Simulation summary

Q: What does r²SCAN give for gallium-site tin (SnGa) (site 5 of 6) in ordered In0.25Ga0.75P0.875As0.125 (R3m) (substituted fraction x = 1/18)?
A: The substitution energy is 1.9 eV.

Q: What does r²SCAN give for Pd substituting for Cu in Sc4Rh2AuCu (R-3m) (1 in 4)?
A: The substitution energy is -1.2 eV.

Task: estimate the optB88-vdW result for tin-site gallium (GaSn) (4-fold site) in La2Cu4AlSn3 (C222) (substituted fraction x = 1/9) (remark: doubtful: it includes the strain energy of another functional's geometry).
Answer: substitution energy -0.1 eV

Task: estimate the LDA result for vanadium-site cadmium (Cd_V) (site 2 of 2) in V2TiMoS8 (Pmm2) (substituted fraction x = 1/4) (remark: doubtful: it includes the strain energy of another functional's geometry).
Answer: substitution energy 5.4 eV

Task: estimate the r²SCAN+rVV10 result for tantalum-site molybdenum (MoTa) in TiTaCo2Al4 (Pmm2) (substituted fraction x = 1/4).
Answer: substitution energy -0.2 eV

Q: What does BLYP give for scandium-site lutetium (LuSc) (site 3 of 4) in Sc5Ga3 (C2/m) (substituted fraction x = 1/20) (remark: doubtful: it includes the strain energy of another functional's geometry)?
A: The substitution energy is 0.1 eV.

Q: What does r²SCAN give for oxygen-site hydrogen (H_O) in wakefieldite (yttrium vanadate) (substituted fraction x = 1/24) (remark: doubtful: it includes the strain energy of another functional's geometry)?
A: The substitution energy is 4.8 eV.

Task: estimate the r²SCAN+rVV10 result for tantalum-site tungsten (WTa) in 1:2 ordered perovskite barium calcium tantalate (substituted fraction x = 1/6).
Answer: substitution energy 3.6 eV

Task: estimate the SevenNet-0 (machine-learned potential) result for platinum-site palladium (PdPt) in Ir2Pt (I4/mmm) (substituted fraction x = 1/9).
Answer: substitution energy 0.1 eV

Q: What does BEEF-vdW give for strontium-site barium (BaSr) (3-fold site) in Sr2Ag (C2/m) (substituted fraction x = 1/24) (remark: doubtful: it includes the strain energy of another functional's geometry)?
A: The substitution energy is 0.1 eV.

Task: estimate the HSE06 result for gallium-site germanium (GeGa) (10-fold site) in Sc3Cu2Ga3 (Cmcm) (substituted fraction x = 1/18) (remark: doubtful: it includes the strain energy of another functional's geometry).
Answer: substitution energy -0.4 eV

Q: What does HSE06 give for platinum-site iridium (IrPt) in platinum dinitride (PtN2) (Pa-3) (substituted fraction x = 1/8)?
A: The substitution energy is 0.5 eV.